Calculated properties

formula	system	theory	remark	common logarithm of the reaction probability per surface collision from the gas phase at 300 °C, layer blocking not included
reaction HCN* → CH* + N* on Ru(0001) precovered with 9.8 CH per nm²	A = 1.02 nm²	harmonic transition-state theory on rev-vdW-DF2	this method missed its lab check on clean surfaces' barriers; any barrier to entering the layer is left out	0.0
breakup of surface-bound Mo(C6H6)2 into adsorbed Mo(C6H6) and C6H6 fragments on the (110) face of molybdenum already carrying 4.6 NH per square nanometer	A = 1.75 nm²	harmonic transition-state theory on rev-vdW-DF2	this method missed its lab check on clean surfaces' barriers; any barrier to entering the layer is left out; the saddle is mainly another motion than the bond's breaking; may be too fast, as any rise to the separated fragments isn't counted	-0.5
elementary step CH3CH2OH* → CH2CH2OH* + H* on Cl-covered Rh(111) with 6.0 preadsorbed Cl atoms per nm²	A = 1.01 nm²	harmonic transition-state theory on rev-vdW-DF2	this method missed its lab check on clean surfaces' barriers; any barrier to entering the layer is left out	-4.5